First-principles data

Within r2SCAN+rVV10//rev-vdW-DF2, HCHO adsorbed on the Al/Cu-terminated (101) surface of θ-CuAl₂ (remark: the same calculation in rev-vdW-DF2 missed its lab check) is found to have an adsorption energy E_ads (negative = bound) of -1.81 eV and a formation energy (gas-phase references: CH₄, H₂O, H₂) of 0.80 eV.